Simulation summary

According to HSE06, K2NpPuS4 in P2/m has a computed smallest valence-to-conduction band separation at the same k-point of 1.45 eV. At the GW (G0W0@r2SCAN) level, ordered CdSn₀.₅Si₀.₅As₂ in I4̄ shows a computed smallest valence-to-conduction band separation at the same k-point of 0.90 eV, a quasiparticle renormalization factor Z at the VBM of 0.75, a quasi-particle pole strength at the conduction band bottom of 0.77, a computed band gap with SOC of 0.83 eV and a computed minimum direct band gap with spin-orbit coupling of 0.83 eV. At the HSE06 level, LiLu(CO₃)₂ in R3̄ shows a computed smallest valence-to-conduction band separation at the same k-point of 7.10 eV and a computed band gap with SOC of 6.55 eV. At the r2SCAN+rVV10 level, CsLi₂SbS₄ in I4̄2m shows a computed smallest valence-to-conduction band separation at the same k-point of 2.59 eV and a computed band gap with SOC of 2.47 eV.